Computed values

formula, theory, remark, "surface-diffusion hop rate per path, lowest-barrier direction, 25 °C [s⁻¹]", "surface-diffusion hop rate per path, lowest-barrier direction, 100 °C [s⁻¹]", "surface-diffusion hop rate per path, lowest-barrier direction, 250 °C [s⁻¹]", "surface-diffusion hop rate per path, lowest-barrier direction, 400 °C [s⁻¹]"
Fe adatom on Pt(100), transition-state theory on r2SCAN+rVV10, this method missed its lab check on barriers, 5.8e-10, 1.4e-05, 1.5, 900
Pt adatom on Mo(100), transition-state theory on RPBE with PBEsol's prefactor, the same calculation in r2SCAN+rVV10 missed its lab check on barriers, 3.9, 910, 440000, 1.4e+07